Calculated properties

With r2SCAN meta-GGA, we obtain for a Ga atom (bonded to 4 O at 1.82 to 1.86 Å) in Ga2O3 in the amorphous phase (defect-free, quenched sample 7) (remark: such values missed their lab check; a learned potential made the glass; the sign means little, as η is near 1) a ⁷¹Ga QCC (C_Q) of 10.8 MHz and an electric-field-gradient (EFG) asymmetry η of 0.93. With r2SCAN meta-GGA, we obtain for a Ga atom (bonded to 4 O at 1.83 to 1.90 Å) (the lower in coupling of 2 such) in amorphous Ga-Zn oxide (Ga:Zn = 5:1) (defect-free, quenched sample 3) (remark: such values missed their lab check; a learned potential made the glass) a ⁷¹Ga QCC (C_Q) of 12.5 MHz and an electric-field-gradient (EFG) asymmetry η of 0.64. Calculations on a Ga atom (neighbours O at 1.80, 1.83, 1.86 and 2.05 Å; nearest metal In at 3.02 Å; 2.29 Å from the defect) at an O vacancy (charge +2; the missing O was bonded to 1 In and 2 Ga; nearest metals Ga at 1.7 Å, Ga at 2.3 Å, In at 2.5 Å, Ga at 3.0 Å and Ga at 3.2 Å) in indium gallium oxide (amorphous, 1 In per 5 Ga) with r2SCAN meta-GGA (remark: such values missed their lab check; a learned potential made the glass) yield a ⁷¹Ga QCC (C_Q) of 28.7 MHz and an electric-field-gradient (EFG) asymmetry η of 0.68. Calculations on a Ga atom (bonded to 4 O; 3.84 Å from the defect) at an O vacancy holding one H (charge +1; as H on metal; the missing O was bonded to 2 Ga and 1 Zn; nearest metals Ga at 1.8 Å, Zn at 2.0 Å, Ga at 3.1 Å, Ga at 3.5 Å and Zn at 3.6 Å) in gallium zinc oxide (amorphous, 1 Ga per 1 Zn) with LAK on r2SCAN geometries (remark: such values missed their lab check; a learned potential made the glass) yield a ⁷¹Ga QCC (C_Q) of 17.4 MHz. With r2SCAN meta-GGA, we obtain for a Ga atom (bonded to 5 O; 3.38 Å from the defect) at an O vacancy holding two H (charge +2; as one H on metal and a hydroxyl; the missing O was bonded to 1 In, 1 Ga and 2 Zn; nearest metals Zn at 1.9 Å, Zn at 2.0 Å, Ga at 2.2 Å, In at 2.4 Å and Ga at 3.5 Å) in amorphous InGaZnO_x (In/Ga/Zn molar ratio 1/4/1) (remark: such values missed their lab check; a learned potential made the glass; the structure isn't a minimum in HSE06) a ⁷¹Ga QCC (C_Q) of -15.3 MHz and an electric-field-gradient (EFG) asymmetry η of 0.18. Calculations on a Ga atom (bonded to 4 O; 2.98 Å from the defect) at an O vacancy holding one H (charge +1; as H on metal; the missing O was bonded to 2 In and 1 Ga; nearest metals Ga at 1.9 Å, In at 2.7 Å, Ga at 3.0 Å, Ga at 3.2 Å and In at 3.2 Å) in indium gallium oxide (amorphous, 1 In per 2 Ga) with HSE06 on r2SCAN geometries (remark: such values missed their lab check; a learned potential made the glass) yield a ⁷¹Ga QCC (C_Q) of 24.7 MHz. Calculations on a Ga atom (bonded to 4 O at 1.81 to 1.88 Å) in gallium zinc oxide (amorphous, 2 Ga per 1 Zn) (defect-free, quenched sample 4) with HSE06 on r2SCAN geometries (remark: such values missed their lab check; a learned potential made the glass) yield a ⁷¹Ga QCC (C_Q) of -18.2 MHz. Calculations on a Ga atom (bonded to 4 O; 2.40 Å from the defect) at interstitial H (charge -1; as H on metal; nearest metals In at 1.8 Å, In at 2.0 Å, Ga at 2.4 Å, Ga at 3.3 Å and Ga at 3.6 Å) in indium gallium oxide (amorphous, 2 In per 1 Ga) with LAK on r2SCAN geometries (remark: such values missed their lab check; a learned potential made the glass; usually not the lowest form at this charge) yield a ⁷¹Ga QCC (C_Q) of -8.5 MHz.